First-principles data

Calculations on the Au4Cu5Zn(110) surface [C2/m] (t_film = 11.2 Å) with BEEF-vdW yield a work function Φ of 4.9 eV.
Calculations on the ordered ScTe0.5S0.5(11-20) surface [R3m] (t_film = 3.8 Å) with v2-sregTM yield a work function Φ of 3.7 eV.
With optB86b-vdW, we obtain for the ZrNiSi(001) surface [I4/mmm] (t_film = 19.4 Å) a work function Φ of 3.3 eV.
With r2SCAN+SOC, we obtain for the AgCu8(0001) surface [R-3] (t_film = 18.8 Å) a work function Φ of 4.8 eV.